crystal & symmetry & functional & minimum optical phonon frequency ω_min at the Γ point (imaginary modes negative) [cm-1] \\
\hline
BaIn2Ga & Amm2, #38 & GGA-PBEsol & 41.65 \\